DFT results

HSE06+D3(BJ) predicts that alpha-quartz SiO2 [P3121] (+0.75% biaxial strain in the (0001) plane) has a calculated E_gap of 7.39 eV. As measured, unstrained SiO2 (quartz, P3121) has a band gap of 9.0 eV (approximate).